Within r2SCAN with half a core hole, an O atom (neighbours Ga at 1.82 Å (which has 4 O), In at 2.04 Å (5 O), In at 2.26 Å (4 O); 3.21 Å from the defect) at an O vacancy (charge 0; the missing O was bonded to 2 In and 1 Ga; nearest metals In at 1.9 Å, In at 2.0 Å, Ga at 2.9 Å, Zn at 3.9 Å and Zn at 4.0 Å) in low-density amorphous InGaZnO$_{4}$ (5.53 g/cm³) (broadening width 1 eV, energies corrected to reproduce the experimental peak in ZnO) (remark: not checked against measurements; a learned potential made the glass) is found to have an O K-edge absorption cross section at the 1st of 3 peaks of 0.97 Mb, an O K-edge XANES peak height (absolute cross section, 2nd of 3 peaks) of 0.95 Mb and a photoabsorption cross-section σ at the 3rd of 3 O K-edge peaks of 0.46 Mb.